Calculated properties

At the r2SCAN+rVV10 and r2SCAN level, Cl2NbS2 [C2/m] shows a centre of the most intense infrared absorption band of 233 cm-1, an IR intensity of the most intense mode of 165 km/mol, a summed IR intensity ΣI_IR of 503 km/mol and a largest ωLO among the polar modes of 595 cm-1.

According to r²SCAN, O9RhV3 [C2/c] has a centre of the most intense infrared absorption band of 788 cm-1, an IR intensity of the most intense mode of 5049 km/mol, a summed IR intensity ΣI_IR of 21874 km/mol and a largest ωLO among the polar modes of 1005 cm-1.

According to r2SCAN+rVV10 and r2SCAN, CsSmSiS4 [P212121] has a centre of the most intense infrared absorption band of 501 cm-1, an IR intensity of the most intense mode of 406 km/mol, a summed IR intensity ΣI_IR of 2175 km/mol and a largest ωLO among the polar modes of 587 cm-1.

At the r²SCAN level, B6O18SnSr7 [R-3] shows a centre of the most intense infrared absorption band of 1175 cm-1, an IR intensity of the most intense mode of 6248 km/mol, a summed IR intensity ΣI_IR of 22357 km/mol and a largest ωLO among the polar modes of 1375 cm-1.

At the r2SCAN+rVV10 and r2SCAN level, F4Sn [I4/mmm] shows a centre of the most intense infrared absorption band of 550 cm-1, an IR intensity of the most intense mode of 609 km/mol, a summed IR intensity ΣI_IR of 1260 km/mol and a largest ωLO among the polar modes of 726 cm-1.

At the r²SCAN level, Ag5MgO6Sb [P-31c] shows a centre of the most intense infrared absorption band of 371 cm-1, an IR intensity of the most intense mode of 1703 km/mol, a summed IR intensity ΣI_IR of 6914 km/mol and a largest ωLO among the polar modes of 637 cm-1.

At the r2SCAN and HSE06 level, Gd2GeO5 [P21/c] shows a centre of the most intense infrared absorption band of 293 cm-1, an IR intensity of the most intense mode of 729 km/mol, a summed IR intensity ΣI_IR of 5859 km/mol and a largest ωLO among the polar modes of 862 cm-1.

At the r²SCAN level, YInO3 [P63/mmc] shows a centre of the most intense infrared absorption band of 296 cm-1, an IR intensity of the most intense mode of 1932 km/mol, a summed IR intensity ΣI_IR of 3673 km/mol and a largest ωLO among the polar modes of 629 cm-1.

At the r2SCAN+U and HSE06 level, BNi2O4 [Pnma] shows a centre of the most intense infrared absorption band of 1310 cm-1, an IR intensity of the most intense mode of 1467 km/mol, a summed IR intensity ΣI_IR of 5714 km/mol and a largest ωLO among the polar modes of 1383 cm-1.

At the r²SCAN level, N3SrW [P1] shows a centre of the most intense infrared absorption band of 723 cm-1, an IR intensity of the most intense mode of 1525 km/mol, a summed IR intensity ΣI_IR of 6705 km/mol and a largest ωLO among the polar modes of 982 cm-1.

At the r2SCAN+rVV10 and r2SCAN level, AgCNO [P21/m] shows a centre of the most intense infrared absorption band of 2237 cm-1, an IR intensity of the most intense mode of 2360 km/mol, a summed IR intensity ΣI_IR of 2599 km/mol and a largest ωLO among the polar modes of 2347 cm-1.

According to r²SCAN, monoclinic wolframite NbO4Sc has a centre of the most intense infrared absorption band of 600 cm-1, an IR intensity of the most intense mode of 1386 km/mol, a summed IR intensity ΣI_IR of 9169 km/mol and a largest ωLO among the polar modes of 850 cm-1.